Calculated properties

According to r²SCAN+rVV10 on r²SCAN geometries, cleavage on the (100) plane of SiC (space group F-43m) (cut between atomic planes 1.09 Å apart, with Si outermost on one side and C on the other) (remark: not checked against measurements) has a rigid-block cohesive strength estimated at the separation of maximum traction in r2SCAN of 90.9 GPa.